First-principles data

LDA run on LiLuTe2 [R-3m] (remark: doubtful: it includes the strain energy of another functional's geometry) finished: ΔEf = -1.2 eV atom⁻¹